crystal  space group  theory  remark  formation energy [eV per atom]  lab value
PbCrO4  P21/c  HSE06+D3  D3 may have made this false  -1.46  formation enthalpy = -930.9 kJ/mol (298.15 K)
orthorhombic Ag2CrO4  -  MS2  -  -0.99  formation enthalpy = -731.8 kJ/mol (orthorhombic, 298.15 K)